First-principles data

We ran PBEsol on Mn on Ge's site in zinc-blende GeSi in F-43m (ordered model, neutral, 3 unpaired electrons) (remark: rough, as its electronic state depends on the k-points) and found that its Mn–Si interatomic distance (3 closest Si neighbours) is 2.35 Å, its longitudinal force constant Φ_L(Mn–Si) for the 3 Si atoms nearest to Mn is 6.7 eV/Å², its interatomic distance r(Mn–Si) to the 4th closest Si atom is 2.37 Å and its k_stretch(Mn–Si) for the 4th nearest Si is 7.3 eV/Å².
When Mn on C's site in 3C-SiC in F-43m (charge +1, 2 unpaired electrons, Mn relaxed off the site, like an interstitial beside a vacancy) is calculated with PBEsol (remark: from a small supercell, whose images affect the defect strongly), the distance r(Mn–Si) to the 3 nearest Si atoms adjacent to Mn or to its site before relaxation is 2.15 Å, the Mn–Si bond-stretching force constant k (3 closest Si among the neighbours of Mn and of its original site) is 13.2 eV/Å², the distance r(Mn–C) to the 3 nearest C atoms adjacent to Mn or to its site before relaxation is 2.21 Å, the Mn–C bond-stretching force constant k (3 closest C among the neighbours of Mn and of its original site) is 3.6 eV/Å², the 4th shortest Mn···Si contact distance among Si atoms adjacent to Mn or to its initial position is 2.87 Å and the Mn–Si stretching force constant for the 4th nearest Si among the neighbors of Mn and of its initial site is -1.9 eV/Å².